DFT results

Task: estimate the HSE06 on r²SCAN+rVV10 geometries result for hafnium substituted for zirconium at the head-to-tail 90° domain wall on the (011) plane of Hf0.5Zr0.5O2 (space group Pca2_1) (a twin that exchanges b and c, by the operation (a,c,b), cations ordered in planes that alternate along a, charge 0, defect at (0.5, 0.5, 0) of the non-polar parent's cell, one defect per 75 Å² of wall) (remark: not checked against measurements).
Answer: binding energy to the wall (positive if they attract) -0.004 eV and size of its energy difference between the two domains 0.001 eV

Q: What does PBEsol on r²SCAN+rVV10 geometries give for Al substituting for Hf paired with an O vacancy at the 180° domain wall on (100) in polar orthorhombic (Pca2₁) Hf0.5Zr0.5O2 (with the tetragonal pattern reversed and the polar layers in register, cations ordered in planes that alternate along c, charge +1, defect at (0, 0, 0) and (0.25, -0.25, -0.25) of the non-polar parent's cell, 3-fold O site, one defect per 51 Å² of wall) (remark: not checked against measurements; the defect partly reverses its neighbours; the defect changes its form as the wall passes; a layer can be half reversed, so the wall's places are only nominal; the wall slides freely from some places; the wall is held partway through a step, so it depends on the defects' spacing; uncorrected for its images' field, which can attract the wall)?
A: The binding energy to the wall (positive if they attract) is 1.086 eV.

Task: estimate the LDA on r²SCAN+rVV10 geometries result for an O vacancy at the 180° domain wall on (100) in tetragonal PbTiO3 (with a and b clamped to SrTiO3, charge +2, defect at (0.5, 0.5, 0) of the non-polar parent's cell, one defect per 145 Å² of wall) (remark: not checked against measurements; uncorrected for its images' field, which can attract the wall).
Answer: binding energy to the wall (positive if they attract) 0.324 eV and size of its energy difference between the two domains 0.000 eV

Task: estimate the r²SCAN on r²SCAN+rVV10 geometries result for Zr in place of Hf at the 180° domain wall on (100) in polar orthorhombic (Pca21) HfO2 (with the tetragonal pattern kept and the polar layers in register, charge 0, defect at (0.5, 0, 0.5) of the non-polar parent's cell, one defect per 51 Å² of wall) (remark: not checked against measurements; the fixed cell favours places midway through a step).
Answer: binding energy to the wall (positive if they attract) 0.004 eV

Task: estimate the HSE06 on r²SCAN+rVV10 geometries result for Si in place of Hf at the head-to-tail 90° domain wall on (011) in polar orthorhombic (Pca21) HfO2 (a twin that exchanges b and c, by the operation (a,c,b), charge 0, defect at (0, 0, 0) of the non-polar parent's cell, one defect per 74 Å² of wall) (remark: not checked against measurements; the wall slides freely from some places).
Answer: binding energy to the wall (positive if they attract) 0.591 eV

Task: estimate the r²SCAN on r²SCAN+rVV10 geometries result for Al substituting for Hf paired with an O vacancy at the 180° domain wall on (100) in polar orthorhombic (Pca2₁) HfO2 (with the tetragonal pattern reversed and the polar layers in register, charge +1, defect at (0, 0, 0) and (-0.25, -0.25, 0.25) of the non-polar parent's cell, 3-fold O site, one defect per 51 Å² of wall) (remark: not checked against measurements; the wall slides freely from some places; uncorrected for its images' field, which can attract the wall).
Answer: binding energy to the wall (positive if they attract) 0.699 eV

Task: estimate the HSE06 on r²SCAN+rVV10 geometries result for wurtzite GaN with Fe replacing Ga at the 180° domain wall on (10-10) (the zigzag inversion boundary IDB*, charge 0, one defect per 99 Å² of wall) (remark: not checked against measurements).
Answer: binding energy to the wall (positive if they attract) 0.067 eV and size of its energy difference between the two domains 0.000 eV

Q: What does r²SCAN+rVV10 give for Y in place of Hf paired with a vacancy of O at the 180° domain wall on (010) in polar orthorhombic (Pca21) Hf0.5Zr0.5O2 (with the tetragonal pattern reversed and the polar layers in register, which is locally Pbca, cations ordered in planes that alternate along c, charge +1, defect at (0, 0, 0) and (0.25, -0.25, -0.25) of the non-polar parent's cell, 3-fold O site, one defect per 53 Å² of wall) (remark: not checked against measurements; the defect partly reverses its neighbours; the defect changes its form as the wall passes; a layer can be half reversed, so the wall's places are only nominal; the defect's form is only metastable; uncorrected for its images' field, which can attract the wall)?
A: The binding energy to the wall (positive if they attract) is -0.055 eV.

Task: estimate the r²SCAN on r²SCAN+rVV10 geometries result for Si substituting for Hf at the 180° domain wall on (100) in ferroelectric orthorhombic (Pca2_1) Hf0.5Zr0.5O2 (with the tetragonal pattern reversed and the polar layers in register, cations ordered in planes that alternate along c, charge 0, defect at (0, 0, 0) of the non-polar parent's cell, one defect per 51 Å² of wall) (remark: not checked against measurements; the defect partly reverses its neighbours; the wall doesn't stay at some places; the wall slides freely from some places).
Answer: binding energy to the wall (positive if they attract) 0.067 eV

Task: estimate the HSE06 on r²SCAN+rVV10 geometries result for two Sc atoms substituting for Al, paired, at the 180° domain wall on (21-30) in wurtzite AlN (an IDB* with a kink every 2½ cells, whose step moves those kinks, charge 0, defect at (0.333, 0.667, 0) and (-0.667, -0.333, 0) of the non-polar parent's cell, one defect per 82 Å² of wall) (remark: not checked against measurements).
Answer: binding energy to the wall (positive if they attract) 0.054 eV and size of its energy difference between the two domains 0.000 eV

Q: What does LDA on r²SCAN+rVV10 geometries give for Ti substituting for Hf at the 180° domain wall on (100) in ferroelectric orthorhombic (Pca2_1) HfO2 (with the tetragonal pattern reversed and the polar layers in register, charge 0, defect at (0, 0, 0) of the non-polar parent's cell, one defect per 51 Å² of wall) (remark: not checked against measurements)?
A: The binding energy to the wall (positive if they attract) is 0.115 eV and the size of its energy difference between the two domains is 0.001 eV.

Task: estimate the r²SCAN on r²SCAN+rVV10 geometries result for substitutional F_O at the 180° domain boundary on (100) in tetragonal PbTiO3 (with a and b clamped to SrTiO3, charge +1, defect at (0.5, 0.5, 0) of the non-polar parent's cell, one defect per 65 Å² of wall) (remark: not checked against measurements; uncorrected for its images' field, which can attract the wall).
Answer: binding energy to the wall (positive if they attract) 0.164 eV and size of its energy difference between the two domains 0.001 eV

Q: What does r²SCAN on r²SCAN+rVV10 geometries give for F substituting for O at the 180° domain wall on (010) in ferroelectric orthorhombic (Pca2_1) HfO2 (with the tetragonal pattern kept and the polar layers in register, charge +1, defect at (0.25, 0.25, 0.25) of the non-polar parent's cell, 4-fold O site, one defect per 53 Å² of wall) (remark: not checked against measurements; uncorrected for its images' field, which can attract the wall)?
A: The binding energy to the wall (positive if they attract) is 0.507 eV and the size of its energy difference between the two domains is 0.001 eV.

Q: What does LDA on r²SCAN+rVV10 geometries give for N in place of O at the 180° domain wall on (100) in tetragonal BaTiO3 (with a and b clamped to SrTiO3, charge -1, defect at (0.5, 0.5, 0) of the non-polar parent's cell, one defect per 65 Å² of wall) (remark: not checked against measurements; uncorrected for its images' field, which can attract the wall)?
A: The binding energy to the wall (positive if they attract) is 0.010 eV and the size of its energy difference between the two domains is 0.001 eV.

Task: estimate the LDA on r²SCAN+rVV10 geometries result for wurtzite AlN with C replacing N at the 180° domain wall on (21-30) (an IDB* with a kink every 2½ cells, whose step moves those kinks, charge -1, one defect per 123 Å² of wall) (remark: not checked against measurements; uncorrected for its images' field, which can attract the wall).
Answer: binding energy to the wall (positive if they attract) 0.012 eV and size of its energy difference between the two domains 0.000 eV

Q: What does LDA on r²SCAN+rVV10 geometries give for a head-to-tail 90° (101) domain wall in tetragonal PbTiO3 containing a substitutional Ta_Ti defect (charge +1, defect at (0.5, 0.5, 0.5) of the non-polar parent's cell, one defect per 89 Å² of wall) (remark: not checked against measurements; the periodic cell distorts the wall's potential step; uncorrected for its images' field, which can attract the wall)?
A: The binding energy to the wall (positive if they attract) is 0.075 eV and the size of its energy difference between the two domains is 0.003 eV.

Task: estimate the r²SCAN+rVV10 result for a N vacancy at the 180° domain wall on (11-20) in wurtzite AlN (the armchair inversion boundary, charge +3, one defect per 107 Å² of wall) (remark: not checked against measurements; uncorrected for its images' field, which can attract the wall).
Answer: binding energy to the wall (positive if they attract) 0.312 eV and size of its energy difference between the two domains 0.000 eV

Q: What does LDA on r²SCAN+rVV10 geometries give for Y substituting for Hf paired with an O vacancy at the 180° domain wall on (110) in polar orthorhombic (Pca2₁) HfO2 (with the tetragonal pattern reversed and the polar layers in register, charge +1, defect at (0, 0, 0) and (0.25, -0.25, 0.25) of the non-polar parent's cell, 3-fold O site, one defect per 73 Å² of wall) (remark: not checked against measurements; uncorrected for its images' field, which can attract the wall)?
A: The binding energy to the wall (positive if they attract) is 1.000 eV and the size of its energy difference between the two domains is 0.000 eV.

Task: estimate the PBEsol on r²SCAN+rVV10 geometries result for Zr in place of Ga at the 180° domain wall on (10-10) in wurtzite GaN (the zigzag inversion boundary IDB*, charge +1, one defect per 99 Å² of wall) (remark: not checked against measurements; uncorrected for its images' field, which can attract the wall).
Answer: binding energy to the wall (positive if they attract) 0.079 eV and size of its energy difference between the two domains 0.000 eV

Q: What does HSE06 on r²SCAN+rVV10 geometries give for Y substituting for Zr at the 180° domain wall on (010) in ferroelectric orthorhombic (Pca2_1) ZrO2 (with the tetragonal pattern kept and the polar layers in register, charge -1, defect at (0, 0, 0) of the non-polar parent's cell, one defect per 54 Å² of wall) (remark: not checked against measurements; uncorrected for its images' field, which can attract the wall)?
A: The binding energy to the wall (positive if they attract) is 0.147 eV and the size of its energy difference between the two domains is 0.003 eV.

Task: estimate the r²SCAN+rVV10 result for the Ti-site Mn dopant–oxygen vacancy complex at the 180° (100) domain wall in tetragonal PbTiO3 (with a and b clamped to SrTiO3, charge 0, defect at (0.5, 0.5, 0.5) and (0.5, 0.5, 0) of the non-polar parent's cell, one defect per 65 Å² of wall) (remark: not checked against measurements; the defect partly reverses its neighbours; the wall slides freely from some places; the wall is held partway through a step, so it depends on the defects' spacing).
Answer: binding energy to the wall (positive if they attract) 0.051 eV

Q: What does r²SCAN on r²SCAN+rVV10 geometries give for wurtzite ZnO with Ga replacing Zn at the 180° domain wall on (10-10) (the zigzag inversion boundary IDB*, charge +1, one defect per 101 Å² of wall) (remark: not checked against measurements; uncorrected for its images' field, which can attract the wall)?
A: The binding energy to the wall (positive if they attract) is 0.089 eV and the size of its energy difference between the two domains is 0.000 eV.

Q: What does LDA on r²SCAN+rVV10 geometries give for Al substituting for Zr paired with an O vacancy at the 180° domain wall on (010) in polar orthorhombic (Pca2₁) ZrO2 (with the tetragonal pattern reversed and the polar layers in register, which is locally Pbca, charge +1, defect at (0, 0, 0) and (0.25, -0.25, -0.25) of the non-polar parent's cell, 3-fold O site, one defect per 54 Å² of wall) (remark: not checked against measurements; the defect partly reverses its neighbours; uncorrected for its images' field, which can attract the wall)?
A: The binding energy to the wall (positive if they attract) is -0.006 eV and the size of its energy difference between the two domains is 0.469 eV.

Task: estimate the PBEsol on r²SCAN+rVV10 geometries result for S in place of N at the 180° domain wall on (11-20) in wurtzite AlN (the armchair inversion boundary, charge +1, one defect per 107 Å² of wall) (remark: not checked against measurements; uncorrected for its images' field, which can attract the wall).
Answer: binding energy to the wall (positive if they attract) 0.036 eV and size of its energy difference between the two domains 0.000 eV

Task: estimate the r²SCAN on r²SCAN+rVV10 geometries result for the Si-for-Al and C-for-N co-substitution pair at the (11-20) 180° domain wall of wurtzite-structure AlN (the armchair inversion boundary, charge 0, defect at (0.333, 0.667, 0) and (-0.333, 0.333, 0) of the non-polar parent's cell, one defect per 107 Å² of wall) (remark: not checked against measurements).
Answer: binding energy to the wall (positive if they attract) 0.039 eV and size of its energy difference between the two domains 0.000 eV

Q: What does LDA on r²SCAN+rVV10 geometries give for Zr in place of Al at the 180° domain wall on (11-20) in wurtzite AlN (the armchair inversion boundary, charge +1, one defect per 107 Å² of wall) (remark: not checked against measurements; uncorrected for its images' field, which can attract the wall)?
A: The binding energy to the wall (positive if they attract) is 0.065 eV and the size of its energy difference between the two domains is 0.000 eV.

Task: estimate the LDA on r²SCAN+rVV10 geometries result for wurtzite AlN with Ca replacing Al at the 180° domain wall on (10-10) (the zigzag inversion boundary IDB*, charge -1, one defect per 93 Å² of wall) (remark: not checked against measurements; uncorrected for its images' field, which can attract the wall).
Answer: binding energy to the wall (positive if they attract) 0.154 eV and size of its energy difference between the two domains 0.000 eV

Task: estimate the r²SCAN+rVV10 result for an Sc_Ga–V_N pair at the 180° domain wall lying in the (21-30) plane of wurtzite GaN (an IDB* with a kink every 2½ cells, whose step moves those kinks, charge +1, defect at (0.333, 0.667, 0) and (0.333, 0.667, -0.5) of the non-polar parent's cell, one defect per 87 Å² of wall) (remark: not checked against measurements; uncorrected for its images' field, which can attract the wall).
Answer: binding energy to the wall (positive if they attract) 0.428 eV and size of its energy difference between the two domains 0.056 eV

Task: estimate the LDA on r²SCAN+rVV10 geometries result for O in place of N at the 180° domain wall on (21-30) in wurtzite AlN (an IDB* with a kink every 2½ cells, whose step moves those kinks, charge +1, one defect per 123 Å² of wall) (remark: not checked against measurements; uncorrected for its images' field, which can attract the wall).
Answer: binding energy to the wall (positive if they attract) 0.140 eV and size of its energy difference between the two domains 0.000 eV

Q: What does HSE06 on r²SCAN+rVV10 geometries give for H substituting for O at the 180° domain wall on (010) in ferroelectric orthorhombic (Pca2_1) Hf0.5Zr0.5O2 (with the tetragonal pattern reversed and the polar layers in register, which is locally Pbca, cations ordered in planes that alternate along c, charge +1, defect at (0.25, 0.75, 0.25) of the non-polar parent's cell, 3-fold O site, one defect per 53 Å² of wall) (remark: not checked against measurements; uncorrected for its images' field, which can attract the wall)?
A: The binding energy to the wall (positive if they attract) is 0.001 eV and the size of its energy difference between the two domains is 0.000 eV.

Q: What does HSE06 on r²SCAN+rVV10 geometries give for Hf in place of Al at the 180° domain wall on (21-30) in wurtzite AlN (an IDB* with a kink every 2½ cells, whose step moves those kinks, charge +1, one defect per 123 Å² of wall) (remark: not checked against measurements; uncorrected for its images' field, which can attract the wall)?
A: The binding energy to the wall (positive if they attract) is 0.055 eV and the size of its energy difference between the two domains is 0.000 eV.

Task: estimate the HSE06 on r²SCAN+rVV10 geometries result for substitutional Ta on the Li site at the 180° (11-20) domain wall of LiTaO3 (R3c) (the Y wall, charge +4, defect at (0.25, 0.25, 0.25) of the non-polar parent's rhombohedral cell, one defect per 81 Å² of wall) (remark: not checked against measurements; the periodic cell distorts the wall's potential step; uncorrected for its images' field, which can attract the wall).
Answer: binding energy to the wall (positive if they attract) 0.041 eV and size of its energy difference between the two domains 0.000 eV